Calculated properties

The (111) surface of IrSn2 (space group Fm-3m) (3.7 Å film) was studied in PBEsol, where its surface energy per unit area equals 0.89 J/m^2.
Within PBEsol, a (0001)-oriented surface of ilmenite-type GeMgO3 (film 18.6 angstroms in thickness) (remark: doubtful: it includes the strain energy of another functional's geometry) is found to have a surface energy per unit area of 0.99 J/m^2.
A (110)-oriented surface of ordered Mg0.5Cd0.5Ag (space group Fm-3m) (film 7.0 angstroms in thickness) was studied in LDA, where its surface energy per unit area equals 1.22 J/m^2.
Within PBE+D3(BJ), a (10-10)-oriented surface of Ga3LiNa2S3Se3 (space group P31m) (film 5.6 angstroms in thickness) (remark: doubtful: it includes the strain energy of another functional's geometry) is found to have a surface energy per unit area of 0.41 J/m^2.